Simulation summary

starovaite (KCu5V3O13) was studied in r2SCAN+U with the gap of HSE06, with independent particles, where its imaginary part of the film's refractive index at 193 nm equals 0.98 and its 193 nm refractive index (RI) of the film equals 2.35.
D022 TiAl3 was studied in r2SCAN, with independent particles, where its imaginary part of the film's refractive index at 193 nm equals 3.15, its 193 nm refractive index (RI) of the film equals 0.78 and its layer thickness d (OD = 3, λ = 193 nm) equals 35 nm.
Ac6 Ir1 O12 (space group R-3) was studied in r2SCAN with the gap of HSE06, with independent particles, where its imaginary part of the film's refractive index at 193 nm equals 0.66 and its 193 nm refractive index (RI) of the film equals 2.37.
Bi6 Ir1 O12 (space group R-3) was studied in r2SCAN with the gap of HSE06, with independent particles, where its imaginary part of the film's refractive index at 193 nm equals 1.55 and its 193 nm refractive index (RI) of the film equals 2.34.
Y5InTe4 (space group I4/m) was studied in r2SCAN+rVV10, with independent particles, where its imaginary part of the film's refractive index at 193 nm equals 2.05 and its 193 nm refractive index (RI) of the film equals 1.87.
Within r2SCAN, with independent particles, Ti1 V1 W2 (space group Immm) is found to have an imaginary part of the film's refractive index at 193 nm of 2.90, a 193 nm refractive index (RI) of the film of 0.93 and a layer thickness d (OD = 3, λ = 193 nm) of 38 nm.
Fe3 N1 Ni1 (space group Pm-3m) was studied in r2SCAN, with independent particles, where its imaginary part of the film's refractive index at 193 nm equals 1.78 and its 193 nm refractive index (RI) of the film equals 1.73.
Within r2SCAN, with independent particles, Nb1 P1 V1 (space group Pnma) is found to have an imaginary part of the film's refractive index at 193 nm of 2.14 and a 193 nm refractive index (RI) of the film of 2.32.
Within r2SCAN, with independent particles, Mo5 Nb6 Ru1 (space group Immm) is found to have an imaginary part of the film's refractive index at 193 nm of 3.07, a 193 nm refractive index (RI) of the film of 0.95 and a layer thickness d (OD = 3, λ = 193 nm) of 36 nm.
Bi1 Pd2 Te1 (space group P-6m2) was studied in r2SCAN+rVV10, with independent particles, where its imaginary part of the film's refractive index at 193 nm equals 1.74 and its 193 nm refractive index (RI) of the film equals 1.23.
Within r2SCAN, with independent particles, Ca1 Ge2 Pd4 (space group P4_2/mnm) is found to have an imaginary part of the film's refractive index at 193 nm of 1.40, a 193 nm refractive index (RI) of the film of 1.50 and a layer thickness d (OD = 3, λ = 193 nm) of 78 nm.
Hf2 O6 Ti1 (space group Pbcn) was studied in r2SCAN with the gap of HSE06, with independent particles, where its imaginary part of the film's refractive index at 193 nm equals 0.81 and its 193 nm refractive index (RI) of the film equals 2.37.